First-principles data

LuBiH2O2S2 (Pm, No. 6) / r2SCAN / E_form -1.53 eV per atom
ZnSc3AsTe4 (P1, No. 1) / PET-OMAD-S (machine-learned potential) / E_form -0.73 eV per atom
AlNbF8 (Amm2, No. 38) / LDA (remark: doubtful: it includes the strain energy of another functional's geometry) / E_form -3.33 eV per atom
PtPdLiGa (P4mm, No. 99) / vdW-DF2 / E_form -0.58 eV per atom
KGeO2H (Cmcm, No. 63) / vdW-DF-cx / E_form -1.11 eV per atom
GeSbS (C2/m, No. 12) / r2SCAN (remark: doubtful: it includes the strain energy of another functional's geometry) / E_form -0.13 eV per atom
ordered Hf0.5Ti0.5Te2 (P2/m, No. 10) / PET-OMat-S (machine-learned potential) (remark: doubtful: it includes the strain energy of another functional's geometry) / E_form -0.75 eV per atom
NbW2MoSe8 (P3m1, No. 156) / r²SCAN+rVV10 / E_form -0.73 eV per atom
Pb4SnSe2Te3 (I4mm, No. 107) / HSE06 / E_form -0.46 eV per atom
CsBe2I5 (C2, No. 5) / r2SCAN / E_form -1.12 eV per atom
La10Ag8ZnCu (I4/mmm) / r2SCAN / E_form -0.25 eV per atom
MgBe3Se4 (P-43m, No. 215) / PET-OMAD-S (machine-learned potential) / E_form -0.85 eV per atom
Ga2InP2As (Pmm2, No. 25) / AM05 (remark: doubtful: it includes the strain energy of another functional's geometry) / E_form -0.30 eV per atom
Fe5Sn (P4/mmm, No. 123) / r2SCAN / E_form 0.12 eV per atom
AuSn2Sb3 (Cm), Cm order / OFR2 (remark: doubtful: it includes the strain energy of another functional's geometry) / E_form 0.03 eV per atom
Ti3NP (I4/mcm, No. 140) / PBEsol / E_form -1.28 eV per atom
HfTi3MoSe10 (P3m1, No. 156) / PET-OMat-S (machine-learned potential) (remark: doubtful: it includes the strain energy of another functional's geometry) / E_form -0.98 eV per atom
Sr4MgO5 (I4/m, No. 87) / PBEsol / E_form -2.70 eV per atom
CsBrF2 (R-3m, No. 166) / PET-MAD-S 1.6 (machine-learned potential) / E_form -1.97 eV per atom
ordered Mg1.5Cd0.5Hf2Co3 (Pm, No. 6) / LDA (remark: doubtful: it includes the strain energy of another functional's geometry) / E_form -0.10 eV per atom
MgGeO3 (P4mm, No. 99) / PBEsol (remark: doubtful: it includes the strain energy of another functional's geometry) / E_form -1.85 eV per atom [experiment: MgGeO3 (phase not stated): formation enthalpy = -1208.3 kJ/mol (298 K)]
ordered FeSi4As1.5P2.5 (P1, No. 1), P1 ordering, 53% unlike pairs / MS0 (remark: doubtful: it includes the strain energy of another functional's geometry) / E_form -0.19 eV per atom
PtCu (C2, No. 5) / WC / E_form -0.10 eV per atom
VCu3 (P63/mmc, No. 194) / PET-OMat-S (machine-learned potential) (remark: not the ground state) / E_form 0.20 eV per atom
Cu2B2SSe3 (P1) / PBEsol / E_form -0.20 eV per atom
NbZrN2 (P-6m2, No. 187) / PBEsol / E_form -1.62 eV per atom
TaW4MoAs6 (P3m1, No. 156) / TPSS (remark: doubtful: it includes the strain energy of another functional's geometry) / E_form 0.40 eV per atom
Lu2Cu2SrPbS6 (Amm2, No. 38) / MACE-MPA-0 (machine-learned potential) / E_form -1.40 eV per atom
Y2PtZn (P4/mmm, No. 123) / WC / E_form -0.78 eV per atom
Ta8Ru3In (P4/mmm, No. 123) / r2SCAN / E_form -0.16 eV per atom
TiMnFePt (Pmmm, No. 47) / PBEsol / E_form -0.41 eV per atom
OsTe2Br12 (C2/m, No. 12) / r²SCAN+rVV10 / E_form -0.57 eV per atom